Simulation summary

When migration of Nb atoms through the bulk iridium lattice is calculated with RPBE (remark: the same calculation in r2SCAN missed its lab check), the migration energy of the Nb–vacancy pair on Ir sites is 2.63 eV.